First-principles data

transition-state theory on r2SCAN+rVV10 run on bare tungsten(110), HfI4 adsorbed on a full inhibitor layer of aniline (bound by aniline → C6H6N* + ½ H2; 2.7 per nm²), less one molecule per cell,, 1.48 nm² cell, gas at 10 Pa (remark: not checked against measurements; with estimated vibrations) finished: base-10 logarithm of the equilibrium fractional coverage of the intact adsorbate at 250 °C, without reactions = 0.0
transition-state theory on ωB97M-V//r2SCAN+rVV10 run on a-HfO2 slab with 6.7 surface OH per nm², dimethylbis(methylcyclopentadienyl)hafnium adsorbed on a full inhibitor layer of acetylacetone (enol) (bound by Hacac + OH* → C5H7O2* + H2O; 3.3 per nm²), less one molecule per cell,, 1.19 nm² cell, gas at 10 Pa (remark: not checked against measurements; one patch of a glass that a learned potential made; with estimated vibrations) finished: base-10 logarithm of the equilibrium fractional coverage of the intact adsorbate at 250 °C, without reactions = -7.5
optB88-vdW//r2SCAN+rVV10 run on bare Cu(111), reaction [C2H3O2]* + HfCp(OMe)3 → OMe* + [C2H3O2]Hf(C5H5)(OMe)2* (HfCp(OMe)3 = (cyclopentadienyl)trimethoxohafnium) at a full inhibitor layer of acetic acid (bound by AcOH → C2H3O2* + ½ H2; 6.7 per nm²), less one molecule per cell,, 1.48 nm² cell (remark: not checked against measurements) finished: TS energy relative to separated reactants = 0.33 eV, activation barrier relative to the adsorbed state = 1.27 eV, reaction energy with the products still adsorbed, referenced to the separated reactants = -0.76 eV
transition-state theory on optB88-vdW//r2SCAN+rVV10 run on bare ruthenium(0001), bis(diethylamino)silane adsorbed on a full inhibitor layer of butanethiol (bound by BuSH → C4H9S* + ½ H2; 5.7 per nm²), 1.57 nm² cell (remark: not checked against measurements; with estimated vibrations) finished: common logarithm of k_des in s⁻¹ for the molecularly adsorbed species leaving intact at 150 °C = 10.5, common logarithm of k_des in s⁻¹ for the molecularly adsorbed species leaving intact at 250 °C = 12.2
transition-state theory on r2SCAN+rVV10 run on NH2/NH-terminated amorphous Si3N4 (4.3 NH2/nm², 4.3 NH/nm²), bis(ethylcyclopentadienyl)ruthenium adsorbed on a full inhibitor layer of pinacolborane (bound by HBpin + H* → BC6H12O2* + H2; 1.7 per nm²), 1.16 nm² cell, gas at 10 Pa (remark: not checked against measurements; one patch of a glass that a learned potential made; the slab has a lower form; with estimated vibrations) finished: base-10 logarithm of the equilibrium fractional coverage of the intact adsorbate at 250 °C, without reactions = -8.1
optB88-vdW//r2SCAN+rVV10 run on hydroxylated h-La2O3(0001) with 10.0 OH nm⁻², reaction O-H* + MoO2Cl2 → O-MoOCl2(OH)*, 1.20 nm² cell (remark: r2SCAN+rVV10 missed its lab check on barriers; a higher saddle may lie on the way; includes a surface proton's move; other bonds change too; the saddle may be that of another motion; the slab has a lower form; the surface has many forms, and lower ones may exist) finished: activation barrier relative to the adsorbed state = 0.87 eV
transition-state theory on r2SCAN+rVV10 run on a-SiO2 slab with 4.1 surface OH per nm², reaction O-H* + Mo(MeCp)(CO)2(NO) → O-Mo(CO)2(NO)* + MeCpH (Mo(MeCp)(CO)2(NO) = dicarbonyl(methylcyclopentadienyl)(nitrosyl)molybdenum) at a full inhibitor layer of bis(dimethylamino)dimethylsilane (bound by SiMe2(NMe2)2 + H* → SiC4H12N* + C2H7N; 2.1 per nm²), less one molecule per cell,, 1.45 nm² cell, gas at 10 Pa (remark: not checked against measurements; a higher saddle may lie on the way; an unconfirmed saddle; one patch of a glass that a learned potential made; the reference layer relaxed to a lower form; the slab has a lower form; with estimated vibrations) finished: log10(r_net / s⁻¹) per site at 150 °C, competing reactions neglected = -14.2, log10(r_net / s⁻¹) per site at 250 °C, competing reactions neglected = -11.9, log10(r_net / s⁻¹) per site at 350 °C, competing reactions neglected = -10.3
transition-state theory on optB88-vdW//r2SCAN+rVV10 run on clean TiN(100), reaction RuO4 → RuO3* + O* at a full inhibitor layer of methanesulfonic acid (bound by MeSO3H → CH3SO3* + ½ H2; 5.6 per nm²), less one molecule per cell,, 1.78 nm² cell, gas at 10 Pa (remark: not checked against measurements; a higher saddle may lie on the way; no saddle was found; the products lie above the transition state; with estimated vibrations) finished: log10 of the site-normalised forward rate (s⁻¹) at 250 °C, reverse step neglected = -1.5
transition-state theory on r2SCAN+rVV10 run on bare Co(0001), MoCl5 adsorbed on a full inhibitor layer of ethanol (bound by EtOH → C2H5O* + ½ H2; 5.4 per nm²), 1.47 nm² cell (remark: not checked against measurements; it binds more strongly between the inhibitors; the adsorbed precursor is ionized, so this holds only at about one per cell; with estimated vibrations) finished: Arrhenius activation energy for molecular desorption (400 °C) = 1.76 eV, log10 of the pre-exponential factor for molecular desorption in s⁻¹ at 400 °C = 16.8, common logarithm of k_des in s⁻¹ for the molecularly adsorbed species leaving intact at 250 °C = -0.1, common logarithm of k_des in s⁻¹ for the molecularly adsorbed species leaving intact at 400 °C = 3.7, common logarithm of k_des in s⁻¹ for the molecularly adsorbed species leaving intact at 550 °C = 6.1
transition-state theory on r2SCAN+rVV10 run on bare molybdenum(110), reaction MoF6 → MoF4* + F* + F* at a full inhibitor layer of aniline (bound by aniline → C6H6N* + ½ H2; 2.6 per nm²), 1.54 nm² cell, gas at 10 Pa (remark: not checked against measurements; each molecule is taken to wait as the bound ion; the adsorbed precursor is ionized, so this holds only at about one per cell; the inhibitors move aside, over an unknown barrier; the product can fall back, so it assumes a further step that takes 1 s; with estimated vibrations) finished: log10(r_net / s⁻¹) per site at 250 °C, competing reactions neglected = 3.7, log10(r_net / s⁻¹) per site at 400 °C, competing reactions neglected = 3.1, log10(r_net / s⁻¹) per site at 550 °C, competing reactions neglected = 2.3
optB88-vdW//r2SCAN+rVV10 run on amorphous MoO3 with 4.1 OH/nm² (model of the native oxide on Mo), reaction O-H* + HfCl4 → O-HfCl3* + HCl at a full inhibitor layer of ethanol (bound by EtOH + OH* → C2H5O* + H2O; 3.4 per nm²), 1.46 nm² cell (remark: not checked against measurements; from a constrained structure, not a true saddle; one patch of a glass that a learned potential made) finished: TS energy relative to separated reactants = -0.69 eV, activation barrier relative to the adsorbed state = 1.01 eV, transition-state destabilization by the inhibitor (positive if raised), inhibited minus uninhibited surface at their respective best sites = -0.03 eV
r2SCAN+rVV10 run on a-Al2O3 slab with 7.2 surface OH per nm², Mo(CO)6 adsorbed on a full inhibitor layer of octylphosphonic acid (bound by OctPO3H2 → OctPO3H2*; 4.5 per nm²), less one molecule per cell,, 1.11 nm² cell (remark: not checked against measurements; one patch of a glass that a learned potential made; the reference layer relaxed to a lower form; the slab has a lower form) finished: energy of molecular adsorption, with negative values meaning bound = -0.61 eV
transition-state theory on optB88-vdW//r2SCAN+rVV10 run on clean c-TaN(100), distorted, (cyclopentadienyl)tris(dimethylamido)hafnium adsorbed, 1.54 nm² cell (remark: not checked against measurements; a structure isn't fully relaxed; includes a rearrangement of the surface; its electronic state is in doubt; the ideal slab's distortion is peculiar to this cell) finished: Arrhenius activation energy for molecular desorption (250 °C) = 3.08 eV, common logarithm of k_des in s⁻¹ for the molecularly adsorbed species leaving intact at 150 °C = -13.1, common logarithm of k_des in s⁻¹ for the molecularly adsorbed species leaving intact at 250 °C = -6.1, common logarithm of k_des in s⁻¹ for the molecularly adsorbed species leaving intact at 350 °C = -1.3, common logarithm of k_des in s⁻¹ for the molecularly adsorbed species leaving intact at 450 °C = 2.1